According to HSE, Cu at a substitutional site in diamond-cubic Ge (M_tot = 1 μ_B at q = 0, M_tot = 2 μ_B at q = -1) (remark: the spin is unsure; such values missed their lab check) has a photoluminescence linewidth at 0 K for recombination of a conduction-band electron with the defect in charge state 0 of 0.05 eV and a full width at half maximum of the emission band at 0 K for hole capture at charge -1 of 0.03 eV.
At the r²SCAN+rVV10 level, GeH4 adsorbed on bare CoSi2(111), ending in a Si-Co-Si trilayer (coverage 0.91 per nm², reacted: split into GeH2 (on Co and Si) and 2 × H (on Si), 2 Ge-H bonds opened) (remark: not checked against measurements; other products may be lower) shows a reactive adsorption energy from the gas (negative if exothermic) of -1.32 eV.
According to r²SCAN, a Ga atom (bonded to 4 O; 3.38 Å from the defect) at an O vacancy holding two H (charge 0; as two H on metals; the missing O was bonded to 1 Ga and 2 Zn; nearest metals Zn at 1.7 Å, Ga at 2.2 Å, Zn at 2.6 Å, Zn at 3.3 Å and Ga at 3.7 Å) in low-density non-crystalline InGaZnO4 (mass density 5.53 g/cm³) (remark: such values missed their lab check; a learned potential made the glass; includes a lasting rearrangement of the glass; the sign means little, as η is near 1) has a ⁷¹Ga quadrupole coupling C_Q (eQV_zz/h) of 17.1 MHz and an electric-field-gradient (EFG) asymmetry η of 0.92.
At the optB88-vdW on rev-vdW-DF2 geometries level, an ordered monolayer of the sulfonic acid C4H10O3S (R-SO3H → RSO3* + ½ H2, R = butyl) on clean W(110) (4.04 molecules per square nanometre, with 2 in the computational cell) (remark: this kind of calculation missed its lab check; such changes were mostly too negative; noisy by about 0.05 eV) shows a work function shift relative to the uncoated surface of -3.28 eV.
At the transition-state theory on CCSD(T)//PBE0-D3(BJ) level, the gas-phase reaction SiMe3Cl + H2O → SiMe2Cl(OH) + CH4 (remark: not checked against measurements; the barrier from the reactants' complex may be much higher) shows a log10 of the pseudo-first-order rate constant in s⁻¹ at 100 Pa of co-reactant and 200 °C of -18.9, a log10 of the pseudo-first-order rate constant in s⁻¹ at 100 Pa of co-reactant and 300 °C of -15.1 and a log10 of the pseudo-first-order rate constant in s⁻¹ at 100 Pa of co-reactant and 400 °C of -12.5.
According to r²SCAN ΔSCF on r²SCAN+rVV10 geometries, a Hf atom (in C12H15HfS; bonded to 10 C and S, and to O of the surface) of the adsorbed product of the step O-Hf(MeCp)2(OMe)* + H2S → O-Hf(MeCp)2(SH)* + MeOH (earlier: Hf(MeCp)2Me(OMe) binds at O-H and loses Me as CH4) on (101) surface of α-cristobalite SiO2 with a single-silanol density of 4.9 nm⁻² (θ = 0.61 nm⁻²) (remark: not checked against measurements; the product may have lower forms; less sure for a transition metal in a compound) has a core-level Hf 4f7/2 binding-energy shift (relative to Hf bonded to O and 11 C in gaseous Hf(MeCp)2Me(OMe)) of 0.88 eV, an initial-state part of the Hf 4f7/2 shift (relative to Hf bonded to O and 11 C in gaseous Hf(MeCp)2Me(OMe)) of 1.53 eV and a final-state (screening) part of the Hf 4f7/2 shift (relative to Hf bonded to O and 11 C in gaseous Hf(MeCp)2Me(OMe)) of -0.65 eV.
According to r²SCAN+rVV10, diffusion of the Co vacancy along the coincidence interface of Si-terminated CoSi2(111) with two sheets of graphene (supercell with 3:7 surface unit cells, rotation angle 10.9°, in-plane strains in graphene of 0.1% and 0.1%) (remark: the same calculation in r2SCAN missed its lab check; an idealized interface) has a segregation energy of the defect from the CoSi2 lattice interior (negative = trapped at the boundary) of -0.41 eV.
According to r²SCAN + transition-state theory with r²SCAN vibrations, Cu3Al (space group Pmmn) (0.2 at.% excess Cu, with the a axis shorter than b) (remark: this method missed its lab check on diffusion in compounds; leaves out a mechanism that could be faster; a lower path may exist) has an activation energy for net-transport (not tracer) diffusion of Al along the a axis at 300 °C of 2.37 eV, a log10 of the mass-transport (non-tracer) diffusion coefficient of Al along the a axis in cm²/s at 100 °C of -31.7, a log10 of the mass-transport (non-tracer) diffusion coefficient of Al along the a axis in cm²/s at 300 °C of -21.6, a log10 of the mass-transport (non-tracer) diffusion coefficient of Al along the a axis in cm²/s at 400 °C of -18.4, a pre-exponential term D_0 of Al diffusion along [100] (net transport, not tracer) of 0.2 cm²/s and an a-axis diffusion activation volume of Al for net transport, not tracer diffusion of 0.93 atomic volumes.
According to GGA-PBEsol, the band of the bend of OH bonded to two Al (the 2nd highest in wavenumber of 3 such; 2 modes per cell) at the reacting site before the step O-H* + SiCl4 → O-SiCl3* + HCl on hydroxylated α-Al2O3(0001), with 15.3 bridging OH per nm² (1.4 nm² cell) (remark: not checked against measurements; less sure, as it couples to atoms that were held) has an IR intensity per cell from the dynamic dipole normal to the surface of 5.7 km/mol.
At the r²SCAN-D4//ωB97X-D3(BJ) level, gaseous ZnMe(dmae) (name: (2-dimethylaminoethoxo)(methyl)zinc) (remark: not checked against measurements) shows an IP_vert of 8.18 eV and an adiabatic ionization potential with rearrangement of the cation of 7.38 eV.
According to harmonic transition-state theory on RPBE//rev-vdW-DF2, the reaction MoOF2* → MoF2* + O* on Mo(111) has a log10 of the rate constant of the forward reaction in s⁻¹ at 200 °C of 8.4, a log10 of the rate constant of the forward reaction in s⁻¹ at 300 °C of 9.3, a log10 of the rate constant of the forward reaction in s⁻¹ at 400 °C of 9.9 and a log₁₀(k_−1/s⁻¹), reverse step, per site with θ = 1 for each reacting adsorbate, T = 300 °C of 10.7.
At the CCSD(T)//ωB97X-D3(BJ) level, the gas-phase dissociative ionization e⁻ + PhCOOH → Ph⁺ + HOCO + 2 e⁻ (parent molecule: benzoic acid) shows a 0 K thermochemical limit for the reaction of 12.88 eV.